First-principles data

With rSCAN, we obtain for a 2D sheet of chromium sulfide bromide (CrSBr) [Pmmn] (2 ML) an electron affinity of 5.55 eV.

With PBEsol, we obtain for a (010) film of ZrSiN2F2 (about 7 Å thick (on the ordered crystal's own axes), with H for the outermost F) an electron affinity of 3.13 eV.

With PBE+D3(BJ), we obtain for a sheet of PtSSe [P21/m] (3 layers) an electron affinity of 4.74 eV.

Calculations on the (001) surface of scheelite-type BaWO4 [I41/a] (6.5 Å film) with PBE yield an electron affinity of 2.26 eV.